Computed values

Zn₂NCl [I4̄2d] by r²SCAN+rVV10 => net magnetic moment 0.00 μB/atom
Cu3TaPdTe4 [Cm] by r²SCAN => net magnetic moment 0.00 μB/atom